Task: estimate the HSEsol result for MoTa2VO8 (space group Cm) (-1% (001) biaxial strain).
Answer: largest spin moment on one atom 1.689 μB

Task: estimate the PBE+U result for Eu2FeC4 (space group Ibam).
Answer: largest spin moment on one atom 6.670 μB

Task: estimate the r2SCAN result for KVS2 (space group R3m) (on the lattice of KVSe2).
Answer: largest spin moment on one atom 1.930 μB

Q: What does r2SCAN give for RbIn2CoF10 (space group Pmma)?
A: The largest spin moment on one atom is 3.220 μB.

Task: estimate the PBE+U result for NaCrO2 (space group C2/m) (-3% (001) biaxial strain).
Answer: largest spin moment on one atom 2.747 μB

Q: What does PBE+U give for EuTl16Al12 (space group I-43m)?
A: The largest spin moment on one atom is 6.750 μB.

Task: estimate the RPBE result for ScBi2FeO6 (space group R3).
Answer: largest spin moment on one atom 3.942 μB

Task: estimate the PBE+U result for TlCr3F10 (space group Fm-3m).
Answer: largest spin moment on one atom 3.000 μB

Q: What does r2SCAN give for Co2Ni9ZnO16 (space group P-4m2)?
A: The largest spin moment on one atom is 2.890 μB.

Task: estimate the PBE+U result for Ruddlesden–Popper K2NiF4.
Answer: largest spin moment on one atom 1.812 μB
In experiments on it, the ordered moment is 2 μB (K2NiF4 type, for Ni).

Task: estimate the PBE result for Ti4MnTl2 (space group I4/mcm).
Answer: largest spin moment on one atom 0.000 μB

Task: estimate the PW91 result for MnZn4 (space group Im-3m) (remark: not the ground state).
Answer: largest spin moment on one atom 2.676 μB

Task: estimate the PBE+U result for Eu2Cd6Al3 (space group R-3c).
Answer: largest spin moment on one atom 6.760 μB

Q: What does PBE give for Sr2MgReO6 (space group Fm-3m) (at 20 GPa) (remark: doubtful)?
A: The largest spin moment on one atom is 0.001 μB.

Task: estimate the r2SCAN result for Na2Ni3NbO8 (space group R-3m).
Answer: largest spin moment on one atom 1.050 μB

Task: estimate the PBE+U result for BaMn3Sn4O12 (space group Im-3).
Answer: largest spin moment on one atom 4.630 μB